Computed values

formula	symmetry	case	theory	remark	substitution energy [eV]
La438	Fmmm, #69	Al atom occupying a Ni lattice site (site 1 of 2), 1 out of 6	r2SCAN+rVV10	doubtful: the cells may be in different spin or electronic states, so their differences needn't come from the stated change	-3.5
GaBNP	Pmc21, #26	Al atom occupying a B lattice site, 1 out of 8	AM05	doubtful: it includes the strain energy of another functional's geometry	-0.6
Sn2SSe	R3m, #160	Ga atom occupying a Sn lattice site (next to 3 S), 1 out of 14	DFT-HSE06	doubtful: it includes the strain energy of another functional's geometry	0.2
Ti3CN2	P21/m, #11	Ge atom occupying a C lattice site, 1 out of 4	r2SCAN+D3(BJ)-ATM+SOC	-	5.0